Computed values

Calculations on the recoil ejection of Pd from the surface of bare Pd(111) (kick along the outward normal to the Pd atom, which has 9 Pd-Pd bonds to the surface and is outermost, 0.79 nm² cell at 0 K) with DFT (r2SCAN) yield a mean length of its Pd-Pd bonds to the surface (before the kick) of 2.76 Å, a Bader charge of the kicked Pd (before the kick) of -0.03 e and a mean Bader charge of the Pd bonded to it (before the kick) of -0.01 e.